formula & space group & system & theory & remark & result \\
\hline
ZnInGaO$_4$ & R3m & $\mathrm{La_{In}}$, under the most favourable growth conditions for the dopant, Δμ_La = -7.9 eV and Δμ_In = -2.98 eV relative to the elemental phases & r2SCAN with HSE06 band edges & not checked against measurements & formation energy at the VBM for charge state 0 1.32 eV; defect formation energy at mid-gap 1.32 eV \\
reaction Al(CH3)3Cl* + TiCpCl2* → Ti(CH3)CpCl2* + Al(CH3)2Cl* on Al-terminated γ-TiAl(110) & - & - & rev-vdW-DF2 & this method missed its lab check; a lower minimum lies just before the saddle; only an estimate, as no saddle converged & activation barrier with respect to the separately adsorbed reactants 1.54 eV \\
the gas-phase reaction AlH3(NCMe) → AlH3 + MeCN & - & NCMe: acetonitrile & PBE0-D3(BJ) & - & reactant Al-N distance to the leaving group 2.025 Å; total bond order to the leaving ligand (Wiberg-Mayer analysis) 0.46; relaxed stretching force constant of the bond being broken 99 N/m; Bader charge of the leaving ligand in the reactant -0.02 e; vertical electronic dissociation energy (unrelaxed fragments) 114 kJ/mol \\
reaction Al(acac)(CH3)* → Al(acac)* + CH3* on Al/Ir-terminated IrAl(110) & - & acac: acetylacetonate & harmonic transition-state theory on RPBE//rev-vdW-DF2 & - & log10 k$_f$(200 °C) in s⁻¹ 13.0; log10 k$_f$(300 °C) in s⁻¹ 13.1; log10 k$_f$(400 °C) in s⁻¹ 13.1; log10 of the site-normalized backward rate constant in s⁻¹ at unit coverages, 300 °C 3.7 \\
free-standing (111) slab of polar orthorhombic (Pca21) ZrO$_2$ with 5 cation layers & - & polar axis along c, 3 H$_2$O adsorbed on each surface and 1 H⁺ transferred from the positive to the negative surface per 46 Å² cell & r2SCAN+rVV10 & not checked against measurements & mean cation–anion bond length in cation layer 1 (numbered from the positively polarized face) 2.160 Å; mean cation–anion bond length in cation layer 2 (numbered from the positively polarized face) 2.154 Å; mean cation–anion bond length in cation layer 3 (numbered from the positively polarized face) 2.149 Å; mean cation–anion bond length in cation layer 4 (numbered from the positively polarized face) 2.147 Å; mean cation–anion bond length in cation layer 5 (numbered from the positively polarized face) 2.147 Å \\
WCl5 adsorbed on Ru(0001), with a full layer of H in fcc hollows & - & coverage 0.99 per nm², intact & r2SCAN+rVV10 & not checked against measurements & adsorption energy E$_{ads}$ (negative = exothermic) -0.61 eV \\
the gas-phase dissociative ionization e⁻ + SnFI3 → SnFI2 + I⁺ + 2 e⁻ & - & - & r2SCAN-D4//ωB97X-D3(BJ) & not checked against measurements & thermodynamic threshold energy at 0 K 12.62 eV \\
Sn at the coincidence interface of Rh(111) with O-terminated α-quartz SiO2(0001) & - & one solute atom per 0.81 nm², matched at 13:4 surface cells, rotated by 13.9°, SiO2 strained by -1.5% and -1.5% & RPBE & the same calculation in r2SCAN missed its lab check; an idealized interface, with no sites tried inside the SiO2; the fracture surfaces are metastable; the bare oxygen-rich face may have a lower form & Rice-Wang change in work of separation per solute atom, solute on the Rh fracture surface (negative if embrittling) -1.10 eV \\
AlCpCl adsorbed on Al-terminated Al3Ta(110) & - & - & optB88-vdW//rev-vdW-DF2 & the same calculation in rev-vdW-DF2 missed its lab check & E$_f$ (vs. Al(s), CH$_4$(g), HCl(g), H$_2$(g)) 3.16 eV \\
bare TiN(100) & - & reaction RuO4 → RuO3* + O* at a full inhibitor layer of trimethoxy(phenyl)silane (bound by SiPh(OMe)3 → SiC8H11O2* + CH3O*; 1.1 per nm²), less one molecule per cell,, 1.78 nm² cell, gas at 10 Pa & transition-state theory on optB88-vdW//r2SCAN+rVV10 & not checked against measurements; an unconfirmed saddle; other bonds change too; with estimated vibrations & lg(k$_{rev}$/s⁻¹), T = 250 °C -4.5; base-10 logarithm of the reactive sticking coefficient, 250 °C 0.0 \\
substitutional Si on Sc sites at the Al$_3$Sc(111)/TiN(111) interface (N-terminated TiN) & - & substituting at the most open Sc lattice site, areal density one solute per 0.87 nm², 1:4 cell matching, rotation angle 0°, TiN in-plane strains of -3.4% and -3.4% & r²SCAN & not checked against measurements; an idealized interface, with no sites tried inside the TiN & segregation energy relative to a substitutional site in bulk Al$_3$Sc (negative = favorable segregation) -0.79 eV \\
Si(OEt)4 adsorbed on α-cristobalite SiO2(101) with 2.4 OSiMe3 and 2.4 OH per nm² & - & coverage 0.61 per nm², intact & RPBE-D3//r2SCAN+rVV10 & not checked against measurements; one of several forms of this termination & adsorption energy E$_{ads}$ (negative = exothermic) -0.78 eV \\
gas-phase DI channel e⁻ + As$_2$H$_4$ → 2e⁻ + AsH$_2$AsH⁺ + H & - & parent molecule: diarsane & PBE0-D3(BJ)//ωB97X-D3(BJ) & - & thermodynamic threshold energy at 0 K 11.14 eV \\
an adlayer of NO on Ni/Si-terminated NiSi(111) & - & 1.16 nm² cell & rev-vdW-DF2 & the surface itself rearranges & φ (coverage 3.5 nm⁻²) 5.80 eV; mean atoms-in-molecules (Bader) net charge per adsorbate at 3.5 per square nanometre -2.21 e; φ (coverage 4.3 nm⁻²) 5.88 eV; mean atoms-in-molecules (Bader) net charge per adsorbate at 4.3 per square nanometre -2.22 e; φ (coverage 5.2 nm⁻²) 6.02 eV; mean atoms-in-molecules (Bader) net charge per adsorbate at 5.2 per square nanometre -2.16 e \\
interstitial Cl in amorphous In-Ga-Zn-O with an In:Ga:Zn atomic ratio of 2:1:1 & - & charge -1, as a chloride ion, with Cl bonded to Zn at 2.31 Å, In at 2.71 Å, In at 2.88 Å, In at 2.98 Å & r²SCAN & a learned potential made the glass & highest harmonic vibrational frequency of the defect atoms (host fixed) 252 cm^-1; Bader charge of that Cl -0.68 e \\
In-Ga-Zn oxide (amorphous, 2:1:2 metal atomic ratio) & - & O atom (neighbours Ga at 1.78 Å (which has 4 O), Ga at 1.91 Å (5 O), In at 2.15 Å (6 O)), quenched sample no. 4, free of defects, convolved with a 1 eV broadening function, energies calibrated on the observed peak of ZnO & LAK with a full core hole on r2SCAN geometries & not checked against measurements; a learned potential made the glass & oxygen K-edge photoabsorption cross section at peak 1 of 3 0.97 Mb; cross section at the 2nd of 3 maxima in the O K-edge NEXAFS 0.87 Mb; O K-edge absorption cross section at the 3rd of 3 peaks 0.67 Mb \\